According to r²SCAN+rVV10, Ba$_4$In$_8$AsP$_7$ (space group P3m1) has an atomic volume of 28.0 Å³/atom.
According to r²SCAN+rVV10, harmonic, titanium copper gallium antimonide (Ti$_{10}$CuGa$_2$Sb$_5$) (space group Cm) (element: Sb) has a r2SCAN wavenumber of the lowest Γ-point optical phonon (negative when imaginary) of 83 cm⁻¹, a r2SCAN frequency of the highest-lying Γ phonon before the LO-TO correction of 314 cm⁻¹, a r2SCAN frequency of the softest cell-doubling mode (imaginary shown as negative) of 67 cm⁻¹, a frequency of the leading phonon instability in r²SCAN (negative, 0 if no mode is unstable) of 0 cm⁻¹, a highest lattice vibrational frequency from the r2SCAN meta-GGA of 316 cm⁻¹ and a r²SCAN mean phonon frequency of 192 cm⁻¹.
At the r²SCAN+rVV10 level, Sr2Mg2O(BO3)2 (space group R-3m) (remark: without LO-TO splitting) shows an ω$_{max}$(Γ) of 1269 cm⁻¹.
At the r²SCAN+rVV10 level, the (110) surface plane of Cs$_2$InSe$_2$I (space group I$\bar{4}$m2) (remark: may be polar) shows a surface energy γ of 0.50 J/m².
At the r²SCAN+U level, lead molybdenum oxide (Pb$_2$MoO$_4$) (space group Pc) shows an atomic volume of 16.7 Å³/atom.
According to r²SCAN, with independent particles, Mn7Co (space group Im-3m) has a film extinction coefficient at 193 nm of 1.74, a 193 nm refractive index (RI) of the film of 1.05 and an absorber thickness for OD = 3 at λ = 193 nm of 65 nm.
According to r²SCAN, barium aluminum germanide (BaAlGe$_3$) (space group I4mm) (spin-orbit: if heavy) has a logarithmic average phonon frequency ω$_{log}$ in r2SCAN, including any spin-orbit correction of 11.8 meV, a clean-limit λ$_L$ (r2SCAN, SOC-corrected where applicable) of 44 nm, a clean-limit coherence length (r2SCAN, with any SOC correction) of 504 nm, a relative width of the superconducting gap distribution on the Fermi surface in r2SCAN, with any spin-orbit coupling correction of 38 %, a product λ⟨ω²⟩ of EPC constant and mean square phonon frequency in r2SCAN, with any SOC correction of 131 meV² and a J$_d$ (clean limit) of 10 MA/cm².
According to r²SCAN, lanthanum yttrium gallium oxide (LaYGa$_2$O$_6$) (space group R3) has a compression modulus of 169 GPa.